Computed values

Q: What does TASK give for HfTiRuNi in P4mm?
A: The density of states within about 0.2 eV of the Fermi level is 0.703 states/eV per atom and the mean Fermi velocity is 3.735 10⁵ m/s.

Task: estimate the v2-sregTM result for Ni3Cu5 in P4mm (+2% uniaxial strain along [110]).
Answer: density of states within about 0.2 eV of the Fermi level 0.905 states/eV per atom

Task: estimate the WC result for orthorhombic palladium monogermanide ((001) plane strained biaxially by -2.4%).
Answer: density of states within about 0.2 eV of the Fermi level 0.286 states/eV per atom

Task: estimate the optB88-vdW result for Ag2Pb3 in P63/mmc.
Answer: density of states within about 0.2 eV of the Fermi level 0.465 states/eV per atom

Task: estimate the optPBE-vdW result for ordered LuW0.5Mo0.5 in P4mm ((100) plane strained biaxially by -2%).
Answer: density of states within about 0.2 eV of the Fermi level 0.815 states/eV per atom and mean Fermi velocity 3.446 10⁵ m/s

Q: What does r2SCAN+rVV10 give for V2Pd3Pt3 in Fmmm?
A: The density of states within about 0.2 eV of the Fermi level is 0.900 states/eV per atom, the spin polarisation near the Fermi level is 67.33 % and the largest spin moment on one atom is 1.681 μB.

Task: estimate the DFT-PBEsol result for Ta4FeCu3 in Pmmm (on the lattice of Hf4FeCu3).
Answer: density of states within about 0.2 eV of the Fermi level 0.736 states/eV per atom, spin polarisation near the Fermi level 33.65 % and largest spin moment on one atom 1.363 μB

Q: What does BLYP give for Mn2NiGa3 in P4/mmm?
A: The density of states within about 0.2 eV of the Fermi level is 0.473 states/eV per atom, the spin polarisation near the Fermi level is -18.24 % and the largest spin moment on one atom is 2.351 μB.

Task: estimate the DFT (LDA) result for perovskite-type Mn4C in Pm-3m (+3.6% uniaxial strain along [001]) (remark: doubtful: the run may have ended in a false, metastable or unconverged electronic or spin state).
Answer: density of states within about 0.2 eV of the Fermi level 1.352 states/eV per atom and largest spin moment on one atom 0.002 μB

Task: estimate the SCAN result for A15 V3Au (+1% axial strain along [001] at fixed cross-section).
Answer: density of states within about 0.2 eV of the Fermi level 1.537 states/eV per atom

Task: estimate the WC result for Rh2Co3 in I4/mmm (6 GPa).
Answer: density of states within about 0.2 eV of the Fermi level 1.276 states/eV per atom, spin polarisation near the Fermi level -22.62 % and largest spin moment on one atom 1.757 μB

Q: What does MS-PBEl give for Co4Fe3Ni in P-4m2?
A: The density of states within about 0.2 eV of the Fermi level is 0.596 states/eV per atom, the spin polarisation near the Fermi level is -51.67 % and the largest spin moment on one atom is 2.750 μB.

Q: What does SG4 give for Ti3Fe2Pd in P4/mmm (+3% biaxial strain in the (001) plane, other dimensions held)?
A: The density of states within about 0.2 eV of the Fermi level is 0.820 states/eV per atom, the energy relative to the unstrained cell is 28.11 meV/atom and the mean in-plane stress, positive in tension is 10.86 GPa.

Task: estimate the OFR2 result for Rh7Sn in Fm-3m.
Answer: density of states within about 0.2 eV of the Fermi level 1.013 states/eV per atom

Task: estimate the BEEF-vdW result for MgZr4N5 in Immm.
Answer: density of states within about 0.2 eV of the Fermi level 0.258 states/eV per atom

Q: What does MS1 give for Hf3Ta3Si4 in Amm2 (on the lattice of Ti3Ta3Si4)?
A: The density of states within about 0.2 eV of the Fermi level is 0.281 states/eV per atom.

Task: estimate the DFT-r2SCAN result for NbVBr6 in Fm-3m (1 GPa).
Answer: density of states within about 0.2 eV of the Fermi level 0.526 states/eV per atom, spin polarisation near the Fermi level -97.93 % and largest spin moment on one atom 2.552 μB

Q: What does WC give for PdAl6 in P4/mmm?
A: The density of states within about 0.2 eV of the Fermi level is 0.414 states/eV per atom.

Q: What does DFT-PBEsol give for ordered Ta0.75Nb0.25N in Imm2 ((010) plane strained biaxially by +1%)?
A: The density of states within about 0.2 eV of the Fermi level is 0.053 states/eV per atom, the energy relative to the unstrained cell is 5.159 meV/atom and the mean in-plane stress, positive in tension is 7.831 GPa.

Task: estimate the DFT-r2SCAN result for Mo5Ru3Ni2 in Cm (at 10 GPa).
Answer: density of states within about 0.2 eV of the Fermi level 0.866 states/eV per atom

Q: What does GAM give for FeTi2Ga2 in P4/mbm?
A: The density of states within about 0.2 eV of the Fermi level is 0.756 states/eV per atom, the spin polarisation near the Fermi level is -7.02 % and the largest spin moment on one atom is 2.806 μB.

Q: What does PBEsol+SOC give for Ni3Ge in P63/mmc?
A: The density of states within about 0.2 eV of the Fermi level is 0.653 states/eV per atom.

Q: What does DFT-HSE06 give for Hf2GaN in P63/mmc?
A: The density of states within about 0.2 eV of the Fermi level is 0.256 states/eV per atom.

Q: What does DFT-r2SCAN give for Ti3Sb in Pm-3n (-2.4% biaxial strain in the (001) plane)?
A: The density of states within about 0.2 eV of the Fermi level is 1.543 states/eV per atom, the energy relative to the unstrained cell is 17.51 meV/atom and the mean in-plane stress, positive in tension is -6.590 GPa.

Task: estimate the WC result for AgAuSn in F-43m.
Answer: density of states within about 0.2 eV of the Fermi level 0.371 states/eV per atom and mean Fermi velocity 11.07 10⁵ m/s

Q: What does SCAN give for Hf2NbMn3 in R-3m?
A: The density of states within about 0.2 eV of the Fermi level is 0.805 states/eV per atom, the spin polarisation near the Fermi level is -36.50 % and the largest spin moment on one atom is 2.341 μB.

Task: estimate the DFT-PBEsol result for Au2MnF6 in C2/m.
Answer: density of states within about 0.2 eV of the Fermi level 0.151 states/eV per atom, spin polarisation near the Fermi level 58.30 % and largest spin moment on one atom 2.645 μB

Q: What does HSE12s give for ordered RhIn0.2Al0.8 in P4/mmm?
A: The density of states within about 0.2 eV of the Fermi level is 0.220 states/eV per atom.

Q: What does DFT-r2SCAN give for Co3Ni in I4/mmm?
A: The density of states within about 0.2 eV of the Fermi level is 0.785 states/eV per atom, the spin polarisation near the Fermi level is -66.42 % and the largest spin moment on one atom is 1.928 μB.

Task: estimate the DFT-HSE06 result for Ca2Co3P in R-3m.
Answer: density of states within about 0.2 eV of the Fermi level 0.265 states/eV per atom, spin polarisation near the Fermi level -16.65 % and largest spin moment on one atom 1.267 μB

Task: estimate the rev-vdW-DF2 result for GeSi2C2 in R3m.
Answer: density of states within about 0.2 eV of the Fermi level 0.125 states/eV per atom

Task: estimate the DFT-PBEsol result for Nb3ZnIn2 in P4/mmm.
Answer: density of states within about 0.2 eV of the Fermi level 0.433 states/eV per atom